Computed values

V3SnN (space group Pm-3m)
functional: r²SCAN
formation energy: -0.56 eV atom⁻¹

HfLiNi (space group I4mm)
functional: HSE
remark: doubtful: it includes the strain energy of another functional's geometry
formation energy: -0.04 eV atom⁻¹